First-principles data

(111)-stacked superlattice of SrO and BaO, both in the sodium chloride structure, 2 and 1 cation planes in turn, stress-free | DFT-LDA (remark: not checked against measurements) | energy relative to 0.667 rock-salt SrO + 0.333 rock-salt BaO 37.0 meV per formula unit